crystal & space group & system & method & remark & result \\
\hline
C & Fd-3m & Si on C's site next to a vacancy of C, charge 0, spin 1, about D3d symmetry, nucleus: C with 4 C at 1.54 to 1.56 Å, 1.54 Å from the atom with the most spin, mean of 6 alike & r²SCAN on HSE06 geometries & - & N↑ − N↓ in the atom's Voronoi cell 0.000 electrons \\
subsurface H_i below the stepped Ir(211) surface & - & H areal density 1.4 nm⁻², energetically preferred site between 2.15 and 4.3 Å deep & r²SCAN+rVV10 on rescaled rev-vdW-DF2 geometries & - & E$_{abs}$ = E(host + H) − E(host) − ½ E(H$_{2}$, gas) 1.02 eV \\
F interstitial in low-density amorphous InGaZnO$_{4}$ (4.75 g/cm³) & - & charge state -1, F⁻ ion bound to In (2.14 Å) and In (2.22 Å) & DFT (r2SCAN) & a learned potential made the glass & maximum harmonic wavenumber ν̃_max of the defect atoms, host held fixed 352 1/cm; atoms-in-molecules (AIM) charge on that fluorine atom -0.78 e \\
reaction Ru(Me-amd)2(CO)2* → Ru(Me-amd)2(CO)* + CO* on Ru(0001) precovered with 1.9 Me-amd per nm² & - & 1.59 nm² cell, Me-amd: N,N'-dimethylacetamidinate & harmonic transition-state theory on rev-vdW-DF2 & this method missed its lab check on clean surfaces' barriers; no saddle, as the path falls straight to the products; may be too fast, as any rise to the separated fragments isn't counted & log10 of the rate constant of the forward reaction in s⁻¹ at 200 °C 12.3; log10 of the rate constant of the forward reaction in s⁻¹ at 300 °C 12.4; log10 of the rate constant of the forward reaction in s⁻¹ at 400 °C 12.5; log₁₀ of the reaction probability per gas-surface collision at 300 °C, without blocking by the layer 0.0 \\
bare Ge(100), with buckled dimers (p(2×2)) & - & C atom (in CH3; bonded to 3 H, and to Ge of the surface) of the adsorbed product of the step AlMe3 → AlMe2* + Me*, coverage 0.78 per nm² & PBEsol ΔSCF on r²SCAN+rVV10 geometries & not checked against measurements; the product may have lower forms & C 1s photoelectron binding-energy shift ΔE$_{b}$, taking C bonded to 3 H and Al in gaseous (CH3)3Al as zero -0.95 eV \\
monoclinic Ga$_{2}$O$_{3}$ & - & interstitial arsenic atom, q = +5 & hybrid DFT (HSE06) & - & smallest eigenvalue of the on-site force-constant matrix of As 33.2 eV/Å²; middle eigenvalue of the on-site force-constant matrix of As 34.4 eV/Å²; on-site IFC of As (stiffest axis) 45.6 eV/Å² \\
carbon on oxygen's site with extra hydrogen near the interface of amorphous SiO$_{2}$ on amorphous InGaZnO$_{4}$, model 2 & - & z = 3.4 Å into amorphous InGaZnO$_{4}$, with z = 0 at interface 2 & HISS & one site in one model; includes a wider rearrangement of the stack; an unsure charge correction; its depth differs with its charge; the passivant doesn't stay bonded at the defect; not checked against measurements & binding energy E$_{b}$ referenced to an isolated H atom, positive for a bound state, for the Fermi level at the valence band maximum of amorphous InGaZnO$_{4}$ 5.95 eV; hydrogen binding energy (positive when bound, relative to the free atom) for a midgap Fermi level in amorphous InGaZnO$_{4}$ 4.17 eV \\
Sb2Te3 & R-3m & tetradymite structure, in shear on (0001) along [2-1-10], other stresses relaxed & r²SCAN+rVV10 & - & lowest vibrational frequency of a small supercell strained 4.4% in shear (rigid translations removed, imaginary shown as negative) 1.22 THz \\